Calculated properties

| Formula | Symmetry | Method | Ratio of absorption cross-section to particle volume for a small sphere suspended in water at wavelengths of 400 to 700 nm [μm²/μm³] | Ratio of absorption cross-section to particle volume for a small sphere suspended in water at wavelengths of 700 to 1350 nm [μm²/μm³] |
|---|---|---|---|---|
| Sr2Au2Al | C2/m | r2SCAN | 30 | 6.0 |
| TbCu4In | F-43m | r2SCAN | 12 | 1.6 |